Calculated properties

VASP (LAK) run on Al2In2AsSb3 grown cation-first on Ga3InSb4 that is strained by −2.5% (remark: positive if it keeps its carrier in the second material) finished: valence band offset = 0.378 eV, conduction band offset = 0.0592 eV
VASP (LAK) run on Al3InAs2Sb2 grown cation-first on AlGa3Sb4 that is strained by +0% (remark: positive if it keeps its carrier in the second material) finished: valence band offset = 0.397 eV, conduction band offset = -0.119 eV
VASP (LAK) run on anion-first MgZnSe2-on-Ga3InAs4 heterojunction at a strain of +0% (remark: positive if it keeps its carrier in the second material) finished: valence band offset = 0.990 eV, conduction band offset = 0.872 eV
Our DFT code (PBE) run on interface between Si5Ge3 and underlying Ge3Sn held at −1.2% strain (remark: positive if it keeps its carrier in the second material) finished: valence band offset = 0.554 eV, conduction band offset = 0.291 eV